Computed values

LaO(O2) [Pmmn] was studied in r2SCAN+rVV10, where its formation energy from the elements equals -2.3 eV per atom.

orthorhombic SiN (silicon mononitride) [Pbca, orthorhombic] was studied in r2SCANh, where its net spin moment equals 0.0 μB/atom.

Ti3Nb4MoC8 [P-4m2] was studied in r2SCAN, where its cell volume per atom equals 11 Å^3/atom.

Within r2SCAN, rhombohedral YAgO₂ [R3̄m, rhombohedral] is found to have a net spin moment of 0.0 μB/atom.

tetragonal K₃SrTe [P4/nmm, tetragonal] was studied in r2SCAN, where its net spin moment equals 0.1 μB/atom.

orthorhombic WOs [Pmma, orthorhombic] was studied in G₀W₀@r2SCAN, where its inelastic lifetime τ of 2 eV electrons in the G0W0 approximation equals 8.5 fs, its G₀W₀ IMFP for 2 eV electrons equals 5.6 nm, its G₀W₀ IMFP for 5 eV electrons equals 1.2 nm, its G0W0 hole lifetime at 2 eV equals 5.0 fs and its hole IMFP at 2 eV (G0W0) equals 2.1 nm.

Within r2SCAN, a tungsten aluminium boride MAB phase(111) slab is found to have an E_vac − E_F of 4.4 eV.

tetragonal ZnSnGe₄As₂ [P4̄m2, tetragonal] was studied in r2SCAN+rVV10, where its calculated density equals 5.43 g/cc, its decomposition energy (negative if stable) equals 66 meV/atom, its cohesive energy equals 3.50 eV per atom and its DOS at the Fermi level equals 0.04 per eV per atom.